Relaxed structures from a DFT study of the reaction Ti(CH3)Cl3* → TiCl3* + CH3* on Al-terminated γ-TiAl(110) precovered with 8.8 H per nm²

They can include metastable forms and reference structures, such as a clean host or a free molecule. Learned potentials proposed many of the starting structures, and made any amorphous part.

A slab (Al48H12Ti36), relaxed in rev-vdW-DF2 with the first 48 atoms held:
96
Lattice="12.1905 0 0 -4.0635 11.2331 0 0 0 25" pbc="T T F"
Al 0 1.404 6
Al 4.064 1.404 6
Al 8.127 1.404 6
Al 0 4.212 6
Al 4.064 4.212 6
Al 8.127 4.212 6
Al 0 7.021 6
Al 4.064 7.021 6
Al 8.127 7.021 6
Al 0 9.829 6
Al 4.064 9.829 6
Al 8.127 9.829 6
Ti 2.032 0 7.404
Ti 6.095 0 7.404
Ti 10.159 0 7.404
Ti 2.032 2.808 7.404
Ti 6.095 2.808 7.404
Ti 10.159 2.808 7.404
Ti -2.032 5.617 7.404
Ti 2.032 5.617 7.404
Ti 6.095 5.617 7.404
Ti -2.032 8.425 7.404
Ti 2.032 8.425 7.404
Ti 6.095 8.425 7.404
Al 0 1.404 8.808
Al 4.064 1.404 8.808
Al 8.127 1.404 8.808
Al 0 4.212 8.808
Al 4.064 4.212 8.808
Al 8.127 4.212 8.808
Al 0 7.021 8.808
Al 4.064 7.021 8.808
Al 8.127 7.021 8.808
Al 0 9.829 8.808
Al 4.064 9.829 8.808
Al 8.127 9.829 8.808
Ti 2.032 0 10.212
Ti 6.095 0 10.212
Ti 10.159 0 10.212
Ti 2.032 2.808 10.212
Ti 6.095 2.808 10.212
Ti 10.159 2.808 10.212
Ti -2.032 5.617 10.212
Ti 2.032 5.617 10.212
Ti 6.095 5.617 10.212
Ti -2.032 8.425 10.212
Ti 2.032 8.425 10.212
Ti 6.095 8.425 10.212
Al 0.008 1.444 11.608
Al 4.055 1.384 11.608
Al 8.134 1.382 11.61
Al 0.004 4.227 11.635
Al 4.093 4.211 11.604
Al 8.094 4.199 11.601
Al -0.01 7.014 11.63
Al 4.086 7.039 11.606
Al 8.119 7.015 11.588
Al -0.027 9.813 11.625
Al 4.091 9.831 11.622
Al 8.127 9.845 11.585
Ti 6.078 2.733 13.043
Ti 6.094 5.646 13.045
Ti 2.005 11.18 13.047
Ti 1.921 0.002 13.076
Ti 10.26 0.024 13.083
Ti 2.101 2.834 13.072
Ti 10.09 2.822 13.056
Ti 2.117 5.634 13.067
Ti 10.072 5.608 13.053
Ti -2.164 8.431 13.074
Ti 2.037 8.412 13.054
Ti 6.203 8.467 13.077
Al 4.091 1.333 14.333
H 6.257 1.341 14.327
Al 8.152 1.349 14.32
H 2.203 1.407 14.347
Al 0.041 1.525 14.327
H 9.825 4.212 14.341
Al 0.003 4.259 14.288
H -2.115 7.014 14.35
Al -0.018 7.005 14.3
H 6.227 7.048 14.335
Al 4.146 7.074 14.33
Al -0.025 9.781 14.303
H 2.205 9.803 14.344
Al 4.119 9.838 14.314
H 10.367 1.438 14.36
H 2.419 4.233 14.354
Al 4.247 4.204 14.377
Al 7.972 4.183 14.361
H 2.274 7.033 14.357
Al 8.12 6.994 14.351
H -2.176 9.833 14.372
H 6.356 9.86 14.369
Al 8.159 9.862 14.764
H 8.139 9.86 16.37
